Computed values

At the hybrid DFT (HSE06) level, the Os_Ti defect in rutile TiO2 [P4_2/mnm] (charge +1, spin 3/2, about D2h symmetry, nucleus: Ti with 6 O at 1.89 to 2.01 Å, 3.02 Å from the atom with the most spin, mean of 2 alike) (remark: hardly checked against measurements for such a metal) shows a principal ⁴⁷Ti hyperfine value (smallest in size) of -2.93 MHz, a principal ⁴⁷Ti hyperfine value (middle in size) of -3.34 MHz, a principal ⁴⁷Ti hyperfine value (largest in size) of -4.24 MHz and a core-polarization part of the isotropic ⁴⁷Ti hyperfine coupling of 0.04 MHz.